Simulation summary

AlAs [F-43m, No. 216], non-dissociated screw dislocation, b = 1/2⟨110⟩, ξ ∥ ⟨110⟩, most favourable core geometry identified, periodic array of dipoles with cores spaced 19 Å | HSE06 on r2SCAN geometries (remark: not checked against measurements; a split core, whose energy depends on the cell; the lowest core is split in two, so its energy depends on the cell) | E/L (core + elastic), average over two unlike cores: 0.763 eV/Å